When Al2MnTi5 in I4/mmm, no. 139 is calculated with r²SCAN, the nearest-neighbour bond length d(Ti–Mn) is 2.69 angstrom, the Ti–Ti nearest-neighbor distance is 2.69 angstrom and the nearest-neighbour bond length d(Ti–Al) is 2.78 angstrom. When PaTl2I2Br4 in C2/m, no. 12 is calculated with r2SCAN+rVV10, the nearest-neighbour bond length d(Pa–Br) is 2.79 angstrom, the nearest-neighbour bond length d(Pa–I) is 3.04 angstrom and the nearest-neighbour bond length d(Tl–Br) is 3.39 angstrom. We ran r2SCAN+rVV10 on Ag3BaSe3 in P6_3/m, no. 176 and found that its nearest-neighbour bond length d(Ag–Se) is 2.57 angstrom and its nearest-neighbour bond length d(Ba–Se) is 3.35 angstrom. We ran r2SCAN+rVV10 on SnInTmBr6 in P312, no. 149 and found that its nearest-neighbour bond length d(Tm–Br) is 2.76 angstrom, its nearest-neighbour bond length d(Sn–Br) is 2.96 angstrom and its nearest-neighbour bond length d(In–Br) is 3.24 angstrom. We ran r2SCAN+rVV10 on Ni2GeSe3 in P-3m1, no. 164 and found that its nearest-neighbour bond length d(Ni–Se) is 2.33 angstrom and its nearest-neighbour bond length d(Ni–Ge) is 2.56 angstrom. When Zn2Rh in Fddd, no. 70 is calculated with r²SCAN, the nearest-neighbour bond length d(Rh–Zn) is 2.60 angstrom. When CrU2S6 in P21/c is calculated with r²SCAN, the nearest-neighbour bond length d(Cr–S) is 2.36 angstrom and the nearest-neighbour bond length d(U–S) is 2.64 angstrom. We ran r²SCAN on AuTaHf in P4/nmm, no. 129 and found that its Ta–Ta nearest-neighbor distance is 2.83 angstrom and its nearest-neighbour bond length d(Hf–Au) is 2.84 angstrom.